* cubic zirconium disulfide (ZrS2) (Fd-3m, cubic): DFT (r2SCAN) mean Zr Bader volume 12.3 Å3, mean S Bader volume 29.6 Å3
* CsCl-type CuZr: DFT (r2SCAN) mean Zr Bader volume 15.8 Å3, mean Cu Bader volume 18.9 Å3
* tetragonal CaGa2PdRh (I-4m2, tetragonal): DFT (r2SCAN) mean Ca Bader volume 13.9 Å3, mean Rh Bader volume 21.5 Å3, mean Pd Bader volume 20.9 Å3, mean Ga Bader volume 17.6 Å3
* NASICON-type calcium zirconium phosphate: DFT (r2SCAN) mean Ca Bader volume 13.9 Å3, mean Zr Bader volume 10.1 Å3, mean P Bader volume 2.8 Å3, mean O Bader volume 17.1 Å3